{"compound": "Ba2P7I", "space_group": "No. 11", "method": "r2SCAN+rVV10", "shear modulus of elasticity [GPa]": 18.9, "elastic modulus (E) [GPa]": 47.7, "Poisson's ratio": 0.26, "D_calc [g/cm3]": 3.87, "K [GPa]": 32.6, "universal anisotropy index (5G_V/GR + KV/KR − 6)": 0.36}
{"compound": "Mg2AgGa2Al2", "space_group": "No. 12", "method": "DFT-r2SCAN", "shear modulus of elasticity [GPa]": 13.5, "elastic modulus (E) [GPa]": 37.6, "Poisson's ratio": 0.39, "D_calc [g/cm3]": 4.32, "K [GPa]": 50.6, "universal anisotropy index (5G_V/GR + KV/KR − 6)": 5.7}
{"compound": "Pd3Cu7", "space_group": "No. 12", "method": "DFT-r2SCAN", "shear modulus of elasticity [GPa]": 53.6, "elastic modulus (E) [GPa]": 145, "Poisson's ratio": 0.36, "D_calc [g/cm3]": 10.1, "K [GPa]": 170, "universal anisotropy index (5G_V/GR + KV/KR − 6)": 1.8}
{"compound": "2H-stannic sulfide", "measured": "density 4.47 g/cm³, bulk modulus 29 GPa (berndtite, single crystal, isothermal, linear P-V fit to 5 GPa, static compression)", "method": "r2SCAN+rVV10", "shear modulus of elasticity [GPa]": 22.6, "elastic modulus (E) [GPa]": 56.0, "Poisson's ratio": 0.24, "D_calc [g/cm3]": 4.39, "K [GPa]": 25.2, "universal anisotropy index (5G_V/GR + KV/KR − 6)": 5.4}
{"compound": "La2Y2Rh3", "space_group": "No. 199", "method": "DFT-r2SCAN", "shear modulus of elasticity [GPa]": 24.7, "elastic modulus (E) [GPa]": 66.0, "Poisson's ratio": 0.33, "D_calc [g/cm3]": 7.46, "K [GPa]": 66.6, "universal anisotropy index (5G_V/GR + KV/KR − 6)": 0.44}
{"compound": "C26H31NO3", "space_group": "P1", "method": "r2SCAN+rVV10", "shear modulus of elasticity [GPa]": 5.3, "elastic modulus (E) [GPa]": 14.0, "Poisson's ratio": 0.32, "D_calc [g/cm3]": 1.31, "K [GPa]": 12.8, "universal anisotropy index (5G_V/GR + KV/KR − 6)": 1.0}
{"compound": "K3NiO2", "space_group": "No. 136", "method": "DFT-r2SCAN", "shear modulus of elasticity [GPa]": 14.6, "elastic modulus (E) [GPa]": 38.3, "Poisson's ratio": 0.31, "D_calc [g/cm3]": 2.74, "K [GPa]": 31.2, "universal anisotropy index (5G_V/GR + KV/KR − 6)": 1.8}
{"compound": "Ag2TeSeS2", "space_group": "Cc", "method": "r2SCAN+rVV10", "shear modulus of elasticity [GPa]": 11.2, "elastic modulus (E) [GPa]": 29.4, "Poisson's ratio": 0.31, "D_calc [g/cm3]": 5.73, "K [GPa]": 20.1, "universal anisotropy index (5G_V/GR + KV/KR − 6)": 2.3}
{"compound": "TmFe2O4", "space_group": "No. 12", "method": "r2SCAN+U", "shear modulus of elasticity [GPa]": 63.6, "elastic modulus (E) [GPa]": 169, "Poisson's ratio": 0.33, "D_calc [g/cm3]": 6.64, "K [GPa]": 167, "universal anisotropy index (5G_V/GR + KV/KR − 6)": 0.21}
{"compound": "PdB2O4", "space_group": "No. 122", "measured": "density 4.92 g/cm³ (CuB2O4 type, single crystal, calculated from lattice parameters, X-ray)", "method": "DFT-r2SCAN", "shear modulus of elasticity [GPa]": 119, "elastic modulus (E) [GPa]": 299, "Poisson's ratio": 0.26, "D_calc [g/cm3]": 4.91, "K [GPa]": 204, "universal anisotropy index (5G_V/GR + KV/KR − 6)": 0.20}
{"compound": "SrPdSbO6", "space_group": "No. 149", "method": "DFT-r2SCAN", "shear modulus of elasticity [GPa]": 36.8, "elastic modulus (E) [GPa]": 98.3, "Poisson's ratio": 0.34, "D_calc [g/cm3]": 5.33, "K [GPa]": 92.0, "universal anisotropy index (5G_V/GR + KV/KR − 6)": 1.4}
{"compound": "La2BiO5", "space_group": "No. 5", "method": "DFT-r2SCAN", "shear modulus of elasticity [GPa]": 34.7, "elastic modulus (E) [GPa]": 92.7, "Poisson's ratio": 0.33, "D_calc [g/cm3]": 6.95, "K [GPa]": 91.3, "universal anisotropy index (5G_V/GR + KV/KR − 6)": 2.3}